Computed values

Crystal; Space group; Case; Functional; Remark; Result
Ti₅Ge₃; P6₃/mcm, hexagonal; structure optimized with r2SCAN; HSE06 hybrid DFT; -; "ballistic conductance per area (across the (0001) plane) 0.343 ×10¹⁵ S/m²; ballistic conductance per area (across the (10-10) plane) 0.250 ×10¹⁵ S/m²; ballistic conductance per area (across the (11-20) plane) 0.251 ×10¹⁵ S/m²; ballistic conductance per area (across the (10-11) plane) 0.326 ×10¹⁵ S/m²"
dhcp La; P63/mmc; r2SCAN structure; r2SCAN with spin–orbit coupling; "the structure isn't fully relaxed; the lattice has imaginary phonons at 295 K in one or more functionals"; "ballistic conductance per area (across the (0001) plane) 0.601 ×10¹⁵ S/m²; ballistic conductance per area (across the (10-10) plane) 0.549 ×10¹⁵ S/m²; ballistic conductance per area (across the (11-20) plane) 0.551 ×10¹⁵ S/m²; ballistic conductance per area (across the (10-11) plane) 0.561 ×10¹⁵ S/m²"
RhGa₃; Cmcm, orthorhombic; structure optimized with r2SCAN, axes chosen so that b > c > a; LAK; -; ballistic conductance per area (across the (111) plane) 0.412 ×10¹⁵ S/m²
Au₂PbP₂; Cmcm, orthorhombic; structure optimized with r2SCAN, axes chosen so that b > c > a; r2SCAN with spin–orbit coupling; -; ballistic conductance per area (across the (111) plane) 0.447 ×10¹⁵ S/m²
YPb₃; Pm3̄m, cubic; structure optimized with r2SCAN; GGA-PBEsol; -; "ballistic conductance per area (across the (001) plane) 0.748 ×10¹⁵ S/m²; ballistic conductance per area (across the (110) plane) 0.723 ×10¹⁵ S/m²; ballistic conductance per area (across the (111) plane) 0.716 ×10¹⁵ S/m²"
NbBe2; Fd-3m; r2SCAN structure; HSE06 hybrid DFT; -; "ballistic conductance per area (across the (001) plane) 0.377 ×10¹⁵ S/m²; ballistic conductance per area (across the (110) plane) 0.386 ×10¹⁵ S/m²; ballistic conductance per area (across the (111) plane) 0.377 ×10¹⁵ S/m²"
Pd5ZnSe; P4/mmm; r2SCAN structure; HSE06 hybrid DFT; -; "ballistic conductance per area (across the (001) plane) 0.285 ×10¹⁵ S/m²; ballistic conductance per area (across the (100) plane) 0.212 ×10¹⁵ S/m²; ballistic conductance per area (across the (110) plane) 0.213 ×10¹⁵ S/m²; ballistic conductance per area (across the (101) plane) 0.237 ×10¹⁵ S/m²; ballistic conductance per area (across the (111) plane) 0.225 ×10¹⁵ S/m²"
L12 NbRu₃; Pm3̄m, cubic; -; r2SCAN meta-GGA; not checked against measurements; "ballistic conductance per area (across the (001) plane) 1.53 ×10¹⁵ S/m²; ballistic conductance per area (across the (110) plane) 1.52 ×10¹⁵ S/m²; ballistic conductance per area (across the (111) plane) 1.55 ×10¹⁵ S/m²; ballistic conductance per area (mean over all planes) 1.54 ×10¹⁵ S/m²"
Rb3Au7; Cmmm; r2SCAN structure, axes a < c < b; r2SCAN with spin–orbit coupling; -; ballistic conductance per area (across the (111) plane) 0.203 ×10¹⁵ S/m²
Cu₂Al₃; P3̄m1, trigonal; -; r2SCAN meta-GGA; not checked against measurements; "ballistic conductance per area (across the (0001) plane) 0.543 ×10¹⁵ S/m²; ballistic conductance per area (across the (10-10) plane) 0.565 ×10¹⁵ S/m²; ballistic conductance per area (across the (11-20) plane) 0.558 ×10¹⁵ S/m²; ballistic conductance per area (across the (10-11) plane) 0.559 ×10¹⁵ S/m²; ballistic conductance per area (mean over all planes) 0.540 ×10¹⁵ S/m²"
Y2B3C2; Cmmm; r2SCAN structure, axes a < c < b; HSE06 hybrid DFT; -; ballistic conductance per area (across the (111) plane) 0.482 ×10¹⁵ S/m²
orthorhombic ScRuSi; -; -; r2SCAN with spin–orbit coupling; not checked against measurements; "ballistic conductance per area (across the (001) plane) 0.518 ×10¹⁵ S/m²; ballistic conductance per area (across the (100) plane) 0.371 ×10¹⁵ S/m²; ballistic conductance per area (across the (010) plane) 0.656 ×10¹⁵ S/m²; ballistic conductance per area (across the (110) plane) 0.588 ×10¹⁵ S/m²; ballistic conductance per area (across the (101) plane) 0.465 ×10¹⁵ S/m²; ballistic conductance per area (across the (011) plane) 0.641 ×10¹⁵ S/m²"
BaPd2P4; I4/mmm; r2SCAN structure; r2SCAN meta-GGA; -; "ballistic conductance per area (across the (001) plane) 0.201 ×10¹⁵ S/m²; ballistic conductance per area (across the (100) plane) 0.248 ×10¹⁵ S/m²; ballistic conductance per area (across the (110) plane) 0.266 ×10¹⁵ S/m²; ballistic conductance per area (across the (101) plane) 0.236 ×10¹⁵ S/m²; ballistic conductance per area (across the (111) plane) 0.247 ×10¹⁵ S/m²"
ZrPdGe; Pnma; r2SCAN structure, axes b < a < c; LAK; its Fermi surface is small, so slight doping could change this greatly; ballistic conductance per area (across the (111) plane) 0.0453 ×10¹⁵ S/m²
HfMo2; Fd-3m; -; HSE06 hybrid DFT; not checked against measurements; "ballistic conductance per area (across the (001) plane) 0.576 ×10¹⁵ S/m²; ballistic conductance per area (across the (110) plane) 0.582 ×10¹⁵ S/m²; ballistic conductance per area (across the (111) plane) 0.572 ×10¹⁵ S/m²; ballistic conductance per area (mean over all planes) 0.581 ×10¹⁵ S/m²"
SrAl2Si2; P-3m1; r2SCAN structure; HSE06 hybrid DFT; its Fermi surface is small, so slight doping could change this greatly; "ballistic conductance per area (across the (0001) plane) 0.0119 ×10¹⁵ S/m²; ballistic conductance per area (across the (10-10) plane) 0.0220 ×10¹⁵ S/m²; ballistic conductance per area (across the (11-20) plane) 0.0223 ×10¹⁵ S/m²; ballistic conductance per area (across the (10-11) plane) 0.0207 ×10¹⁵ S/m²"
orthorhombic platinum monosilicide; -; at the r2SCAN equilibrium geometry, lattice constants ordered b < a < c; GGA-PBEsol; the lattice has imaginary phonons at 295 K in one or more functionals; ballistic conductance per area (across the (111) plane) 0.450 ×10¹⁵ S/m²
PdTl₂; I4/mcm, tetragonal; structure optimized with r2SCAN; HSE06 hybrid DFT; -; "ballistic conductance per area (across the (001) plane) 0.467 ×10¹⁵ S/m²; ballistic conductance per area (across the (100) plane) 0.532 ×10¹⁵ S/m²; ballistic conductance per area (across the (110) plane) 0.515 ×10¹⁵ S/m²; ballistic conductance per area (across the (101) plane) 0.484 ×10¹⁵ S/m²; ballistic conductance per area (across the (111) plane) 0.510 ×10¹⁵ S/m²"
NbPSe; Immm; r2SCAN structure, axes a < b < c; r2SCAN with spin–orbit coupling; -; ballistic conductance per area (across the (111) plane) 0.346 ×10¹⁵ S/m²
YPdTl; P-62m; r2SCAN structure; r2SCAN with spin–orbit coupling; -; "ballistic conductance per area (across the (0001) plane) 0.498 ×10¹⁵ S/m²; ballistic conductance per area (across the (10-10) plane) 0.241 ×10¹⁵ S/m²; ballistic conductance per area (across the (11-20) plane) 0.242 ×10¹⁵ S/m²; ballistic conductance per area (across the (10-11) plane) 0.476 ×10¹⁵ S/m²"
Nb₄CuSi; P4/mcc, tetragonal; structure optimized with r2SCAN; GGA-PBEsol; -; "ballistic conductance per area (across the (001) plane) 0.666 ×10¹⁵ S/m²; ballistic conductance per area (across the (100) plane) 0.414 ×10¹⁵ S/m²; ballistic conductance per area (across the (110) plane) 0.426 ×10¹⁵ S/m²; ballistic conductance per area (across the (101) plane) 0.604 ×10¹⁵ S/m²; ballistic conductance per area (across the (111) plane) 0.571 ×10¹⁵ S/m²"
Rh₂B; Pnma, orthorhombic; at the r2SCAN equilibrium geometry, lattice constants ordered b < a < c; GGA-PBEsol; -; ballistic conductance per area (across the (111) plane) 0.619 ×10¹⁵ S/m²
Li₄Ba₃Bi₄; Immm, orthorhombic; r2SCAN-relaxed structure, a < b < c; r2SCAN with spin–orbit coupling; without dispersion, so weakly bound layers or chains may lie too far apart; "ballistic conductance per area (across the (001) plane) 0.0339 ×10¹⁵ S/m²; ballistic conductance per area (across the (100) plane) 0.0824 ×10¹⁵ S/m²; ballistic conductance per area (across the (010) plane) 0.0984 ×10¹⁵ S/m²; ballistic conductance per area (across the (110) plane) 0.0923 ×10¹⁵ S/m²; ballistic conductance per area (across the (101) plane) 0.0799 ×10¹⁵ S/m²; ballistic conductance per area (across the (011) plane) 0.0947 ×10¹⁵ S/m²"
tetragonal TiIr; -; structure optimized with r2SCAN; GGA-PBEsol; the lattice has imaginary phonons at 295 K in one or more functionals; "ballistic conductance per area (across the (001) plane) 1.24 ×10¹⁵ S/m²; ballistic conductance per area (across the (100) plane) 1.01 ×10¹⁵ S/m²; ballistic conductance per area (across the (110) plane) 1.02 ×10¹⁵ S/m²; ballistic conductance per area (across the (101) plane) 1.24 ×10¹⁵ S/m²; ballistic conductance per area (across the (111) plane) 1.20 ×10¹⁵ S/m²"